Computed values

Si(001) with an overlayer of SiO$_{2}$ (model 3), Si atom (bonded to 1 O at 1.64 Å and 3 Si at 2.32 to 2.35 Å; 2.9 Å from the defect's centre; 2.4 Å into the Si from the interface) at a regular Si-Si bond with added F (charge +1; 0.6 Å into the Si from the interface) in a stack by HSE06 ΔSCF (remark: atoms' shifts narrowly missed their lab check; one small model of the interface; the passivant doesn't stay bonded at the defect; the named bond stays whole, and another breaks; the frozen core made Si's shifts 12% too large in test molecules) → core-level Si 2p binding-energy shift (relative to the mean line inside the Si without the defect) 0.90 eV